DFT results

crystal & system & method & remark & Ga 2p XPS chemical shift relative to the defect-free host [eV] \\
\hline
zinc-blende gallium phosphide & Li$_{\mathrm{Ga}}$, charge -2, atom: Ga with 4 P at 2.31 to 2.38 Å, 3.8 Å from the defect & HSE06 ΔSCF on r2SCAN geometries & such values missed their lab check, which had only other elements; one k-point can split like atoms by about 0.3 eV & -0.68 \\